Zr2ZnB2 [No. 65] was studied in r²SCAN, where its K_0 equals 157 GPa.